Task: estimate the SCAN0 result for As1 Ga2 N1 (P-4m2, #115).
Answer: calculated band gap 1.41 eV